First-principles data

Compound, Space group, System, Functional, Remark, Calculated band gap [eV]
cubic Li2BeSn, "F-43m, #216", -, DFT (LDA), doubtful: the gap is so narrow that the bands may be crossed or inverted, 0.1
FePd2Mn3Ni9, Imm2, -, DFT-r2SCAN, -, 0.0
Rh3CoGa4, P4/mmm, "(110) surface, 4.2 Å film", DFT-HSE06, -, 0.0
Ru5AuGa6, Immm, "(001) surface, 12.7 Å film", DFT-r2SCAN, -, 0.0
orthorhombic ScIr2As2, "Fmmm, #69", -, M11-L, -, 0.0
Al4P2AsSb, P3m1, "(11-20) surface, 4.0 Å film", DFT-PBEsol, -, 1.8
orthorhombic V3Cr, "Immm, #71", "(010) face, 6.2 Å slab", vdW-DF-cx, -, 0.0
Fe4Pt5, I4/mmm, -, PBEsol+DMFT, -, 0.0
Au8Sb, -, "(110) film, about 13 Å thick", DFT-r2SCAN, -, 0.0
Y4AgZn, P4/mmm, "(110) surface, 7.5 Å film", DFT-r2SCAN, -, 0.0
NaCNS, Pnma, "(110) surface, 9.6 Å film", DFT-HSE06, -, 4.3
Cd3Zn2S5, -, "(100) film, about 8 Å thick ({110} on the underlying cubic axes)", DFT-HSE06, -, 3.0